Computed values

Task: estimate the GFN1-xTB (tight binding) result for orthorhombic GeSi (space group Fmmm) (-1% biaxial strain in the (001) plane).
Answer: E<sub>strain</sub> 1.780 meV per atom and average in-plane stress (tensile positive) -1.179 GPa